Calculated properties

PBEsol run on tetragonal HfZr2Pt4Sb4 (hafnium zirconium platinum antimonide) in #121, Hf_i^{×}, 33-atom host supercell, chemical potentials taken from the elemental phases finished: energy of formation = 0.68 eV
SOGGA run on NiSiP2 in P-4m2, neutral P-on-Ni antisite, 32-atom cell finished: D(E) averaged from about 0.4 eV below to about 0.4 eV above EF = 0.344 states/eV per atom
PBEsol+DMFT run on polar orthorhombic O2Zr, Cu_Zr, site fraction 1/8 finished: largest lasting magnetic moment of any d shell in the paramagnetic regime = 0.311 μ_B, largest instantaneous d-shell magnetic moment = 0.924 μ_B
r2SCAN run on Al4N2PAs in P3m1, neutral N vacancy (site 2 of 2), 32-atom cell finished: mean outward relaxation of the nearest neighbours around the defect = -0.054 Å, maximum host-atom displacement = 0.531 Å
PBEsol run on ZrSc3Co8Al4 in Pm-3m finished: maximum zone-centre vibrational frequency of the computational cell = 351.9 cm^-1, maximum site-projected spin moment = 0.206 μ_B, formation energy referenced to the Pm-3m phases of ZrCo2Al and ScCo2Al = 5.674 meV/atom, Hill-averaged Poisson ratio = 0.302, polycrystalline P-wave velocity = 6.331 km/s, transverse sound velocity vt of the polycrystalline aggregate = 3.371 km/s
N12 run on LiOH in P4/nmm, neutral H vacancy, 24-atom cell finished: computed occupied-unoccupied gap = 0.852 eV
r2SCAN+SOC run on hexagonal CaPtAs (calcium platinum arsenide) in #187, V_Ca^{×} (site 2 of 2), 36-atom host supercell, chemical potentials taken from the elemental phases (remark: doubtful: it includes the strain energy of another functional's geometry) finished: energy of formation = 4.19 eV
AM05 run on tetragonal ordered Hf0.5Zr0.5Ag in #99 (remark: doubtful: it includes the strain energy of another functional's geometry) finished: ΔHf = -0.14 eV per atom
r2SCAN run on orthorhombic Nb-V-Ru-Zn compound Nb2VRu6Zn3 in #71 finished: average distance between V and its 8 nearest neighbours = 2.579 Å
LDA run on (10-10) trigonal Pb3S2Se4Sn3 surface in #164, film thickness 3.6 Å (remark: doubtful: it includes the strain energy of another functional's geometry) finished: surface formation energy = 0.57 J/m2
r2SCAN run on (110) inverse Heusler CoGaMn2 surface, film thickness 4.0 Å (remark: doubtful: the reference from which the result counts may be unsound) finished: surface formation energy = 1.46 J/m2
r2SCAN+rVV10 run on trigonal GeTe in #156, atomically thin sheet, 1L (remark: doubtful) finished: VBM depth below vacuum = 5.54 eV
PET-OMat-S (machine-learned potential) run on monoclinic AgGa3La2Pd3Pt in #8 finished: Hill-averaged shear modulus GH = 13.15 GPa, modulus of elasticity (Hill average) = 37.60 GPa, maximum zone-centre vibrational frequency of the computational cell = 234.0 cm^-1, formation energy referenced to the P-4m2 phases of La2Pd4AgGa3 and La2Pt4AgGa3 = -3.374 meV/atom, Hill-averaged Poisson ratio = 0.430, polycrystalline P-wave velocity = 3.429 km/s
vdW-DF-cx run on Ti2NbIn in Fm-3m finished: D(E) averaged from about 0.2 eV below to about 0.2 eV above EF = 0.902 states/eV per atom, ⟨vF⟩ = 3.489 10⁵ m/s
HSE06 run on monoclinic ordered Sn0.25Si0.75 in #6, V_Si^{×} (site 2 of 9), 24-atom cell, Si-rich growth conditions (remark: doubtful: it includes the strain energy of another functional's geometry) finished: energy of formation = 1.24 eV
LDA run on orthorhombic Cs2PdTe2 (cesium palladium telluride) in #71, (010)-oriented surface, film thickness 8.2 Å (remark: doubtful: it includes the strain energy of another functional's geometry) finished: surface formation energy = 0.36 J/m2